DFT results

| Compound | Space group | Case | Method | Remark | Result |
|---|---|---|---|---|---|
| Ni3PtFeMn | No. 99 | - | HSE06 | - | near-Fermi-level density of states (DOS, window half-width ≈ 0.2 eV) 0.362 states/eV per atom; degree of spin polarisation around E_F -37.89 %; largest atomic spin magnetic moment 3.903 μ_B |
| CoMn2Sb | No. 216 | (110) facet, 8.3 Å slab | PBEsol | doubtful | near-Fermi-level density of states (DOS, window half-width ≈ 0.2 eV) 0.826 states/eV per atom; degree of spin polarisation around E_F -5.39 %; largest atomic spin magnetic moment 3.465 μ_B |
| La5As4S | I4/mmm | (110) surface, 9.1 Å film | TM | - | near-Fermi-level density of states (DOS, window half-width ≈ 0.2 eV) 0.292 states/eV per atom |
| PoSe3 | Im-3m | - | r2SCAN | - | near-Fermi-level density of states (DOS, window half-width ≈ 0.2 eV) 0.562 states/eV per atom; mean Fermi velocity ⟨v_F⟩ 13.08 10⁵ m/s |